Calculated properties

## (0001) Ti4Ir2Co surface [No. 166], 13.8 Å thick film
vdW-DF2 results
work function Φ: 2.70 eV

## CaLaSi2, (001) film, about 13 Å thick (on the ordered crystal's own axes), with Sn for the outermost Si
PBEsol results
work function Φ: 3.96 eV

## Pd2AgCu3, (101) film, about 8 Å thick ({310} on the underlying cubic axes)
HSE06 results
work function Φ: 4.36 eV

## (100) TbIr2Si2 surface [No. 129], 6.1 Å thick film
PBEsol results
work function Φ: 4.25 eV

## MgMnAu2, film, in (110) orientation,, t ≈ 9 Å, outermost Mg atoms replaced with Cd
HSE03 results
remark: doubtful
work function Φ: 4.41 eV

## (11-20) TaAlN2 surface [No. 156], 7.8 Å thick film
HSEsol results
work function Φ: 3.41 eV

## Ti6Bi2N, (0001) film, about 14 Å thick (on the ordered crystal's own axes), with As for the outermost Bi
BEEF-vdW results
remark: doubtful
work function Φ: 4.11 eV

## (100) Ti5In2Sb surface [No. 139], 6.2 Å thick film
r2SCAN results
work function Φ: 4.16 eV